Computed values

At the HSE06 hybrid DFT level, the C_O defect in A-La₂O₃ (charge 0, spin 1, on the O site with 6 La at a mean 2.73 Å, about C2h symmetry, nucleus: La with 6 O at 2.34 to 2.76 Å and 1 C at 2.79 Å, 2.79 Å from the atom with the most spin, mean of 4 alike) (remark: the isotropic part lacks core polarization) shows an isotropic hyperfine constant a_iso of ¹³⁹La of 47.3 MHz and a ¹³⁹La dipolar hyperfine term A_dip (A∥ = A_iso + 2A_dip) of 13.6 MHz.